{"formula": "bare Cu(111) versus amorphous HfO2 with 6.7 OH per nm²", "case": "initial uptake of MoO2Cl2 after the inhibitor 3-hexyne (100 Pa; a full layer wherever it stays), precursor at 10 Pa", "xc": "transition-state theory on r2SCAN+rVV10 (no better than guessing on published processes)", "remark": "this method missed its lab check on sticking probabilities; first steps on ideal surfaces, not a film's selectivity; one patch of a glass that a learned potential made; this approach missed its lab check on selectivity; uptake on Cu(111) is rough", "log10 of the relative uptake rate on Cu(111) versus HfO2 at 250 °C": 0.0}